Simulation summary

Calculations on (0001) cleavage through a layer of interstitial H in elemental ruthenium (Ru) [P6₃/mmc, No. 194] (Γ_H = 7.9 nm⁻² (1 per 2 primitive 2D cells), cell charge q = 0, cleaved between atomic planes spaced by 2.13 Å) with r²SCAN (remark: not checked against measurements) yield a change in the rigid work of separation per H atom (from the pure crystal's) of -1.01 eV, a peak traction (in rigid separation) of 33.8 GPa and a relative change in the peak traction (from the pure crystal's) of -14.6 %. With r2SCAN+rVV10 on r2SCAN geometries, we obtain for (111) cleavage through a layer of interstitial H in iridium (Ir) [Fm-3m, No. 225] (Γ_H = 7.82 nm⁻² (1 per 2 primitive 2D cells), cell charge q = 0, cleaved between atomic planes spaced by 2.22 Å) (remark: not checked against measurements) a change in the rigid work of separation per H atom (from the pure crystal's) of -1.37 eV, a peak traction (in rigid separation, estimated at r2SCAN's peak opening) of 32.9 GPa and a relative change in the peak traction (from the pure crystal's, estimated at r2SCAN's peak opening) of -26.9 %.